Computed values

Crystal, Symmetry, Theory, Remark, "E_mix (ref. In2Ga4SeS5 and Al2Ga4SeS5, both Cm) [meV per atom]"
monoclinic Ga4InAlSeS5, Cm, rMS-RPBEl, doubtful: it includes the strain energy of another functional's geometry, -1.256